Computed values

- low-density amorphous structure of InGaZnO4 at 4.75 grams per cubic centimetre, Zn atom (bonded to 4 O and 1 H; to 5 O without the defect; 1.92 Å from the defect) at an O vacancy holding two H (charge +2; as one H on metal and a hydroxyl; the missing O was bonded to 2 In, 1 Ga and 1 Zn; nearest metals Zn at 2.0 Å, Ga at 2.1 Å, In at 2.6 Å, In at 2.7 Å and Ga at 3.3 Å): DFT (r2SCAN) (remark: not checked against measurements; a learned potential made the glass; without the cell's charged background, about 0.2 eV higher per unit of positive charge; with the core hole its sign may differ) initial-state Zn 1s core-level binding energy shift relative to the Zn average in the defect-free film 0.64 eV, initial-state Zn 1s core-level shift (CLS) from the same atom's binding energy in the pristine structure 0.92 eV
- amorphous indium gallium zinc oxide with an atomic ratio of In:Ga:Zn = 1:1:4, Zn atom (bonded to 4 O; 2.23 Å from the defect) at interstitial H (charge -1; as a hydroxyl; nearest metals Zn at 2.2 Å, Zn at 2.7 Å, In at 2.7 Å, Zn at 2.7 Å and Zn at 2.8 Å): DFT (r2SCAN) (remark: not checked against measurements; a learned potential made the glass; it may ionize in a larger cell; metals trap two of the electrons, and in HSE06 such forms are almost never as stable as charge +1; without the cell's charged background, about 0.2 eV higher per unit of positive charge; with the core hole its sign may differ) initial-state Zn 1s core-level binding energy shift relative to the Zn average in the defect-free film 0.21 eV, initial-state Zn 1s core-level shift (CLS) from the same atom's binding energy in the pristine structure 0.29 eV
- In-Zn-O in the amorphous phase (In:Zn at. ratio 1:1), Zn atom (bonded to 4 O; 3.21 Å from the defect) at interstitial H (charge -1; as H on metal; nearest metals Zn at 1.8 Å, In at 1.9 Å, Zn at 2.0 Å, Zn at 3.0 Å and In at 3.1 Å): DFT (r2SCAN) (remark: not checked against measurements; a learned potential made the glass; it may ionize in a larger cell; usually not the lowest form at this charge; without the cell's charged background, about 0.2 eV higher per unit of positive charge; with the core hole its sign may differ) initial-state Zn 1s core-level binding energy shift relative to the Zn average in the defect-free film -0.01 eV, initial-state Zn 1s core-level shift (CLS) from the same atom's binding energy in the pristine structure -0.07 eV
- amorphous Ga-Zn oxide (Ga:Zn = 1:2), Zn atom (bonded to 4 O; 3.14 Å from the defect) at an O vacancy holding one H (charge +1; as H on metal; the missing O was bonded to 1 Ga and 3 Zn; nearest metals Ga at 1.8 Å, Zn at 1.9 Å, Zn at 2.4 Å, Zn at 3.0 Å and Zn at 3.2 Å): DFT (r2SCAN) (remark: not checked against measurements; a learned potential made the glass; without the cell's charged background, about 0.2 eV higher per unit of positive charge; with the core hole its sign may differ) initial-state Zn 1s core-level binding energy shift relative to the Zn average in the defect-free film -0.35 eV, initial-state Zn 1s core-level shift (CLS) from the same atom's binding energy in the pristine structure -0.10 eV
- amorphous In-Ga-Zn oxide (In:Ga:Zn = 2:1:1), Zn atom (bonded to 4 O; to 3 O without the defect; 2.64 Å from the defect) at an O vacancy (charge +2; the missing O was bonded to 2 In and 1 Zn; nearest metals In at 2.5 Å, In at 2.5 Å, Zn at 2.6 Å, Ga at 2.7 Å and Ga at 3.4 Å): DFT (r2SCAN) (remark: not checked against measurements; a learned potential made the glass; without the cell's charged background, about 0.2 eV higher per unit of positive charge; with the core hole its sign may differ) initial-state Zn 1s core-level binding energy shift relative to the Zn average in the defect-free film 0.15 eV, initial-state Zn 1s core-level shift (CLS) from the same atom's binding energy in the pristine structure -0.30 eV
- In-Zn-O in the amorphous phase (In:Zn at. ratio 1:5), Zn atom (bonded to 4 O; 3.21 Å from the defect) at interstitial H (charge -1; as a hydroxyl; nearest metals Zn at 2.3 Å, Zn at 2.3 Å, Zn at 2.6 Å, Zn at 2.7 Å and Zn at 2.9 Å): DFT (r2SCAN) (remark: not checked against measurements; a learned potential made the glass; it may ionize in a larger cell; metals trap two of the electrons, and in HSE06 such forms are almost never as stable as charge +1; without the cell's charged background, about 0.2 eV higher per unit of positive charge; with the core hole its sign may differ) initial-state Zn 1s core-level binding energy shift relative to the Zn average in the defect-free film -0.07 eV, initial-state Zn 1s core-level shift (CLS) from the same atom's binding energy in the pristine structure -0.02 eV
- amorphous indium gallium zinc oxide with an atomic ratio of In:Ga:Zn = 1:3:6, Zn atom (neighbours O at 1.85, 1.88 and 1.91 Å; nearest metal Zn at 3.04 Å; 2.62 Å from the defect) at an O vacancy (charge +2; the missing O was bonded to 1 Ga and 3 Zn; nearest metals Ga at 2.1 Å, Zn at 2.4 Å, Zn at 2.4 Å, Zn at 2.6 Å and Zn at 2.9 Å): DFT (r2SCAN) (remark: not checked against measurements; a learned potential made the glass; includes a lasting rearrangement of the glass; without the cell's charged background, about 0.2 eV higher per unit of positive charge; with the core hole its sign may differ) initial-state Zn 1s core-level binding energy shift relative to the Zn average in the defect-free film 0.60 eV, initial-state Zn 1s core-level shift (CLS) from the same atom's binding energy in the pristine structure 1.26 eV
- In-Zn-O in the amorphous phase (In:Zn at. ratio 1:3), Zn atom (with a share of the trapped electrons; neighbours O at 1.95, 1.98 and 2.10 Å; nearest metal Zn at 2.51 Å; 1.63 Å from the defect) at an O vacancy (charge 0; the missing O was bonded to 2 In and 2 Zn; nearest metals Zn at 1.6 Å, In at 2.0 Å, Zn at 2.2 Å, In at 2.6 Å and Zn at 2.7 Å): DFT (r2SCAN) (remark: not checked against measurements; a learned potential made the glass; it may ionize in a larger cell; with the core hole its sign may differ) initial-state Zn 1s core-level binding energy shift relative to the Zn average in the defect-free film 0.84 eV, initial-state Zn 1s core-level shift (CLS) from the same atom's binding energy in the pristine structure 0.82 eV
- amorphous indium gallium zinc oxide with an atomic ratio of In:Ga:Zn = 1:1:2, Zn atom (bonded to 4 O; 2.40 Å from the defect) at interstitial H (charge +1; as a hydroxyl; nearest metals Zn at 2.4 Å, Zn at 2.6 Å, Zn at 2.9 Å, In at 2.9 Å and In at 3.4 Å): DFT (r2SCAN) (remark: not checked against measurements; a learned potential made the glass; without the cell's charged background, about 0.2 eV higher per unit of positive charge; with the core hole its sign may differ) initial-state Zn 1s core-level binding energy shift relative to the Zn average in the defect-free film 0.22 eV, initial-state Zn 1s core-level shift (CLS) from the same atom's binding energy in the pristine structure 0.32 eV
- amorphous Ga-Zn oxide (Ga:Zn = 1:5), Zn atom (bonded to 4 O; 2.22 Å from the defect) at an O vacancy (charge +2; the missing O was bonded to 1 Ga and 3 Zn; nearest metals Zn at 2.1 Å, Zn at 2.2 Å, Zn at 2.3 Å, Ga at 2.4 Å and Zn at 3.5 Å): DFT (r2SCAN) (remark: not checked against measurements; a learned potential made the glass; includes a lasting rearrangement of the glass; without the cell's charged background, about 0.2 eV higher per unit of positive charge; with the core hole its sign may differ) initial-state Zn 1s core-level binding energy shift relative to the Zn average in the defect-free film -0.02 eV, initial-state Zn 1s core-level shift (CLS) from the same atom's binding energy in the pristine structure 0.57 eV
- amorphous In-Ga-Zn oxide (In:Ga:Zn = 5:1:6), Zn atom (bonded to 5 O; to 4 O without the defect; 3.60 Å from the defect) at an O vacancy holding two H (charge 0; as two H on metals; the missing O was bonded to 3 In; nearest metals In at 2.0 Å, In at 2.4 Å, In at 2.5 Å, In at 2.6 Å and In at 3.1 Å): DFT (r2SCAN) (remark: not checked against measurements; a learned potential made the glass; includes a lasting rearrangement of the glass; with the core hole its sign may differ) initial-state Zn 1s core-level binding energy shift relative to the Zn average in the defect-free film 0.06 eV, initial-state Zn 1s core-level shift (CLS) from the same atom's binding energy in the pristine structure -0.18 eV